DFT results

Al substituting for Ru at the Σ3 (112)[1-10] symmetric tilt grain boundary in CsCl-type RuAl, one antisite atom per 0.87 nm² | PBEsol (remark: not checked against measurements) | solute segregation energy to the energetically preferred site from a substitutional site in bulk RuAl (negative if bound) -0.69 eV